Calculations on a Zn atom (bonded to 4 O at 1.84 to 2.46 Å) in underdense amorphous InGaZnO₄ of density 4.75 g/cm³ (quenched, defect-free, sample ID 3) with r2SCAN (remark: such values missed their lab check; a learned potential made the glass; the sign means little, as η is near 1) yield a zinc-67 quadrupolar coupling C_Q of -42.5 MHz and a quadrupolar asymmetry of 0.92.